First-principles data

## Ba2IrO4 in I4/mmm, (100) surface, 4.0 Å film
HSE03 results
remark: doubtful
work function: 3.0 eV

## Ca<sub>2</sub>Pt<sub>2</sub>Pd<sub>2</sub>P<sub>3</sub>(100) surface in I-4m2, 8.2 Å thick
vdW-DF3-opt2 results
work function: 4.5 eV